Computed values

At the r2SCAN meta-GGA level, a Ga atom (neighbours O at 1.84, 1.84 and 1.90 Å; nearest metal Ga at 2.73 Å; 2.52 Å from the defect) with the most spin in its sphere at an O vacancy (charge +1; the missing O was bonded to 3 Ga; nearest metals Ga at 2.1 Å, Ga at 2.5 Å, Ga at 2.6 Å, Zn at 2.7 Å and Ga at 3.5 Å) in amorphous In-Ga-Zn oxide (In:Ga:Zn = 1:3:2) (remark: a learned potential made the glass; this form is never the stable one in HSE06) shows a net s spin on the atom (in its PAW sphere) of 0.100 electrons, a net p spin on the atom (in its PAW sphere) of 0.100 electrons and a net d spin on the atom (in its PAW sphere) of 0.010 electrons.

At the r2SCAN+rVV10 level, a parallel bilayer of GaSe with its upper layer shifted 5/12 of the cell's long diagonal from AbbA AbbA stacking (under a vertical pressure of 2 GPa, sites lettered from the bottom, anions in capitals, AbbA BccB is at 1/3) (remark: not checked against measurements) shows an energy (enthalpy) relative to AbbA BccB stacking of 17.04 meV per unit cell, an interlayer spacing between the facing atomic planes of 3.069 Å and an electrostatic potential step (vacuum above minus below) of -21.5 mV.

At the DFT (PBEsol) level, the band of the symmetric N-C stretch of CH3 bonded to N (3 modes per cell) at the reacting site after the step Ge-H* + Hf(NMe2)4 → Ge-Hf(NMe2)3* + HNMe2 on Ge(100)-(2×1):H with one H bonded to each Ge of every dimer (1.3 nm² surface cell) (remark: the product may have lower forms) shows a mean length of the stretching bonds of 1.446 Å.

According to PBE0-D3(BJ)//ωB97X-D3(BJ), Mo(OH)2F4 + H2O → Mo(OH)3F3 + HF (gas-phase protonolysis) (remark: the same calculation in ωB97M-V missed its lab check on activation energies) has an activation enthalpy at 298 K (from separated reactants, singlet path) of 43.4 kJ/mol.

At the HSE06-D3(BJ)//r2SCAN+rVV10 level, the etch step (*Si)2(*SiH)Si• + IF5(g) → (*Si)2(*SiH)SiF + IF4(g) (the dangling bond taking F from IF5) on Si(100)-(2×1):H with one H per dimer atom (cell area 1.18 nm²) (remark: not checked against measurements) shows an adsorption energy before reaction (negative if bound) of -0.39 eV.

According to LAK ΔSCF on r2SCAN geometries, a Ga atom (neighbours O at 1.83, 1.84 and 1.93 Å; H at 1.55 Å; nearest metal Zn at 2.97 Å; 1.55 Å from the defect) at an O vacancy holding one H (charge -1; as H on metal; the missing O was bonded to 3 Ga; nearest metals Ga at 1.6 Å, Ga at 2.1 Å, Ga at 2.2 Å, Zn at 3.2 Å and Ga at 3.6 Å) in a-Ga-Zn-O (cation ratio Ga:Zn = 5:1) (remark: not checked against measurements; a learned potential made the glass; metals trap two of the electrons; without the cell's charged background, about 0.2 eV higher per unit of positive charge) has a core-level Ga 2p binding-energy shift (relative to its element's mean in the defect-free film) of -0.49 eV.

At the HSE06 hybrid DFT level, a Cl atom occupying an O lattice site adjacent to a Cl atom occupying an O lattice site in sapphire (Al2O3) (charge +1, spin 1/2, about C1 symmetry, nucleus: O with 4 Al at 1.87 to 1.97 Å, 2.61 Å from the atom with the most spin) (remark: this charge is never the stable one) shows a principal ¹⁷O hyperfine value (smallest in size) of -110 MHz, a principal ¹⁷O hyperfine value (middle in size) of -110 MHz, a principal ¹⁷O hyperfine value (largest in size) of -146 MHz and a core-polarization part of the isotropic ¹⁷O hyperfine coupling of 7.79 MHz.

According to DFT (PBEsol), the band of the symmetric Co-O stretch of O bonded to three Co and Mo (mixed with the Mo-O stretch of O bonded to three Co and Mo; one mode per cell) at the reacting site after the step MoOCl4 → MoOCl3* + Cl* on Co(0001) (clean) (0.8 nm² surface cell) (remark: such values missed their lab check in r2SCAN+rVV10; the product may have lower forms) has a harmonic wavenumber of 374 cm-1.

According to rev-vdW-DF2, H2O2 on Rh(111) with 2.5 Me-amd nm⁻² preadsorbed (1.57 nm² cell, Me-amd: N,N'-dimethylacetamidinate) has a net Bader charge on the adsorbate of -0.14 e, a work function change on adsorption of 0.29 eV and a highest harmonic wavenumber of the adsorbate of 3168 cm-1.

According to PW6B95-D3(BJ)//ωB97X-D3(BJ), the vapor-phase ligand metathesis of NbH3Cl2 with AlH3 giving NbH4Cl and AlH2Cl (remark: not checked against measurements) has a reaction enthalpy at 298 K of 48.8 kJ/mol.

According to DFT (PBEsol), the band of the umbrella of CH3 bonded to C (3 modes per cell) at the reacting site before the step O-H* + O-SiH2(NHtBu)* → (O)2SiH2* + tBuNH2 (earlier: SiH2(NHtBu)2 binds at O-H and loses NHtBu as tBuNH2) on amorphous InGaZnO4 with 6.9 OH per nm² (1.2 nm² cell) (remark: not checked against measurements; one small patch, and a learned potential made the glass; rough, from few k-points) has an infrared intensity (per cell, summed over both in-plane directions) of 70 km/mol.

At the LAK ΔSCF on r2SCAN geometries level, an In atom (neighbours O at 2.04, 2.06, 2.09, 2.17 and 2.54 Å; nearest metal Ga at 3.10 Å; 2.18 Å from the defect) at an O vacancy (charge +2; the missing O was bonded to 4 In; nearest metals In at 2.1 Å, In at 2.2 Å, In at 2.4 Å, In at 2.7 Å and In at 3.2 Å) in a-In-Ga-O (cation ratio In:Ga = 2:1) (remark: not checked against measurements; a learned potential made the glass; without the cell's charged background, about 0.2 eV higher per unit of positive charge) shows a core-level In 3d binding-energy shift (relative to its element's mean in the defect-free film) of 0.36 eV.